formula & space group & functional & remark & result \\
\hline
La$_{4}$NiSn$_{3}$ & Pmm2 & DFT (r2SCAN) & - & La 5d contribution to N(E$_{F}$) in states per eV per La atom 0.85; La 4f contribution to N(E$_{F}$) in states per eV per La atom 0.083; Ni 3d contribution to N(E$_{F}$) in states per eV per Ni atom 0.48; Sn 5s contribution to N(E$_{F}$) in states per eV per Sn atom 0.018; Sn 5p contribution to N(E$_{F}$) in states per eV per Sn atom 0.37 \\
Li4Al3Ge3O12Cl & P-43n & DFT (r2SCAN) & - & aluminum 3p occupation number per atom 0.7; barycentre of the filled part of the Al 3p band referenced to the valence band edge E$_{v}$ -2.90 eV; germanium 4s occupation number per atom 0.5; barycentre of the filled part of the Ge 4s band referenced to the valence band edge E$_{v}$ -6.66 eV; germanium 4p occupation number per atom 1.0; barycentre of the filled part of the Ge 4p band referenced to the valence band edge E$_{v}$ -3.65 eV \\
C$_{4}$H$_{6}$CuN$_{8}$ & P2$_{1}$/c & r2SCAN+rVV10 & - & copper 3d occupation number per atom 9.3; barycentre of the filled part of the Cu 3d band referenced to the valence band edge E$_{v}$ -2.10 eV; carbon 2p occupation number per atom 2.1; barycentre of the filled part of the C 2p band referenced to the valence band edge E$_{v}$ -5.12 eV; nitrogen 2p occupation number per atom 3.9; barycentre of the filled part of the N 2p band referenced to the valence band edge E$_{v}$ -4.46 eV \\
hexagonal Bi2Ge2Te5 & P-3m1 & hybrid DFT (HSE06) & - & computed E$_{g}$^dir 1.04 eV; bandgap calculated with spin–orbit coupling (SOC) 0.12 eV; computed lowest direct energy gap with spin–orbit effects 0.12 eV \\
Ga$_{2}$Se$_{5}$ & C2/m & hybrid DFT (HSE06) & - & computed E$_{g}$^dir 2.24 eV; bandgap calculated with spin–orbit coupling (SOC) 1.84 eV \\
NbCuAl$_{2}$ & P4/mmm & DFT (r2SCAN) & metallic, and in good metals electrons carry most of the heat & electronic thermal conductivity κ$_{e}$ at 300 K estimated using the Wiedemann-Franz law 94 W/(m K); Pugh's ductility index (B/G) 1.55; longitudinal speed of sound 6.81 km s⁻¹; transverse wave speed c$_{T}$ 4.01 km s⁻¹; average speed of sound 4.45 km s⁻¹; θ$_{Debye}$ 540 K; κ$_{min}$ 1.4 W/(m K) \\
Sc3Au4Sn4 & Immm & DFT (r2SCAN) & - & perceptual lightness L* 79; a* (CIELAB colour) -1; yellowness (b*) 1; CIELAB chroma C* 2 \\
Ba2Ni3Ge2 & Pmma & DFT (r2SCAN) & - & unscreened plasma energy of the conduction electrons 2.42 eV; minimum unscreened ħω_p over polarizations 1.29 eV; position of the lowest plasmon resonance 11.00 eV; negative of the ratio of the real to the imaginary part of the permittivity at 633 nm 0.12; solar absorptance at zero transmittance 47 %; luminous transmittance T$_{lum}$ for a 10 nm thin film 34 % \\